DFT results

We ran r2SCAN+rVV10 on the band of the bend of OH bonded to Si (mixed with the Si-O stretch of OH bonded to Si; motion of the slab's own bonds; the 3rd highest in wavenumber of 3 such; one mode per cell) at the reacting site before the step B-O-H* + HfCl4 → B-O-HfCl3* + HCl (earlier: BCl3 binds at O-H and loses Cl as HCl, then H2O replaces the grafted group's Cl with OH, releasing HCl (twice)) on (101) surface of α-cristobalite SiO2 with 4.9 Q³ silanols/nm² (cell area 1.6 nm²) (remark: not checked against measurements) and found that its IR intensity per cell with the field normal to the surface is 25 km/mol.